Calculated properties

Crystal; System; Theory; In–Cl distance (bond broken in the reaction) [Å]; Mayer bond order of the reaction's scissile In–Cl bond; Zn–C distance (bond broken in the reaction) [Å]; Mayer bond order of the reaction's scissile Zn–C bond; d(In–C) for the bond formed by the reaction [Å]; Mayer bond order for the indium–carbon bond established in the course of the reaction
complex of In(C2H5)2Cl with Zn(C2H5)Cl formed when In(C2H5)Cl2 and Zn(C2H5)2 exchange ligands in the gas phase; spin multiplicity 1; ωB97X-D3(BJ); 2.57; 0.41; 4.83; 0.00; 2.13; 1.03